## hcp Ru(10-10) with a flat, clean surface, cut with its top layer 0.78 Å above the next, 92 Å² surface cell
r2SCAN + Boltzmann transport results
remark: this method missed its lab check
degree of diffuse electron scattering, 1 - p (0 when purely specular): 0.454
excess resistivity × film thickness per surface, thick-film limit, mean over current directions: 3.07 μΩ cm nm
resistivity increase due to surface scattering times film thickness, per surface, for thick films carrying current along [1-210]: 3.34 μΩ cm nm
resistivity increase due to surface scattering times film thickness, per surface, for thick films carrying current along [0001]: 2.77 μΩ cm nm
pre-relaxation diffuseness 1 - p of electron scattering (0 if perfectly specular): 0.388
Δρ·d per surface, thick-film limit, p = 0: 6.76 μΩ cm nm

## Al-terminated CsCl-type RhAl(111) with a flat, clean surface, primitive surface cell
r2SCAN + Boltzmann transport results
remark: this method missed its lab check on pure metals
degree of diffuse electron scattering, 1 - p (0 when purely specular): 0.503
(ρ − ρ_bulk)·d per surface of a thick film: 14.26 μΩ cm nm
pre-relaxation diffuseness 1 - p of electron scattering (0 if perfectly specular): 0.502
Δρ·d per surface, thick-film limit, p = 0: 28.36 μΩ cm nm

## IrAl(110) (CsCl prototype) with randomly placed, subsequently annealed Cl atoms at an areal density of 4.0 per nm², mean of 2 samples, 101 Å² surface cell
r2SCAN + Boltzmann transport results
remark: this method missed its lab check on pure metals; a wider cell would probably scatter more
degree of diffuse electron scattering, 1 - p (0 when purely specular): 0.425
excess resistivity × film thickness per surface, thick-film limit, mean over current directions: 18.48 μΩ cm nm
resistivity increase due to surface scattering times film thickness, per surface, for thick films carrying current along [001]: 11.87 μΩ cm nm
resistivity increase due to surface scattering times film thickness, per surface, for thick films carrying current along [1-10]: 24.86 μΩ cm nm

## C54 TiSi2(001) with one surface Ti vacancy per cell, 157 Å² surface cell, with a the shortest axis and c the longest
PBEsol + Boltzmann transport results
remark: the same calculation in r2SCAN missed its lab check on pure metals; the bare face reconstructs in this cell
degree of diffuse electron scattering, 1 - p (0 when purely specular): 0.703
excess resistivity × film thickness per surface, thick-film limit, mean over current directions: 11.60 μΩ cm nm
resistivity increase due to surface scattering times film thickness, per surface, for thick films carrying current along [100]: 12.44 μΩ cm nm
resistivity increase due to surface scattering times film thickness, per surface, for thick films carrying current along [010]: 10.76 μΩ cm nm
defect cross-section for diffuse scattering: 71.9 Å²
Δ(ρd) at 1 defect/nm², relative to the clean surface: 11.86 μΩ cm nm